| crystal | system | functional | remark | (+2/0) charge transition level above the VBM of amorphous La2O3 [eV] |
|---|---|---|---|---|
| near-interfacial V_O in an amorphous La2O3/SiO2 bilayer, both layers amorphous | 0.3 Å into the a-SiO2 from interface 1 | TASK | one site in one model; the same calculation in HSE06 missed its lab check | 2.12 |